In2Ga2Sb3As (space group No. 99); HISS; computed band gap 0.00 eV
Cd3Hg2S4Te (space group No. 44); hybrid DFT (HSE06); computed band gap 0.70 eV
CaTi2N3 (space group No. 71); DFT (PBEsol); bulk modulus 181 GPa
Sr2SnI6 (space group No. 12); r²SCAN+D3(BJ); hole mass (harmonic mean over directions) 1.063 m_e